DFT results

| Crystal | Symmetry | Functional | R at λ = 450 nm [%] | R at λ = 550 nm [%] | R at λ = 633 nm [%] | R at λ = 650 nm [%] |
|---|---|---|---|---|---|---|
| Sr₃YSe₄ | #65 | r2SCAN+rVV10 | 14 | 9 | 6 | 5 |
| Zn3Al2 | Fddd | r²SCAN | 86 | 83 | 79 | 78 |
| Y₂FeIr₄B₄ | #69 | r²SCAN | 48 | 50 | 53 | 53 |
| Pt2Ge | I4/mmm | r²SCAN | 52 | 59 | 63 | 63 |
| YPd₅Si₂ | #71 | r²SCAN | 52 | 60 | 61 | 61 |
| Bi₃Sb | #25 | r2SCAN+rVV10 | 81 | 80 | 78 | 77 |
| BaMg₄Ag | #51 | r²SCAN | 68 | 69 | 68 | 68 |
| BaMnGa₃ | #221 | r²SCAN | 52 | 47 | 46 | 48 |